Computed values

Compound	Case	Theory	Remark	Piezoelectric constant e<sub>33</sub> [C/m2]	Piezoelectric constant e<sub>31</sub> [C/m2]	Piezoelectric constant e<sub>15</sub> [C/m2]	e31,f [C/m2]
wurtzite AlN with Ti on 8.33% of the cation sites and C on 8.33% of the anion sites	stress-free, one quasi-random Al44Ti4C4N44 cell, single domain	DFT (LDA)	not checked against measurements	1.95	-0.69	-0.30	-1.45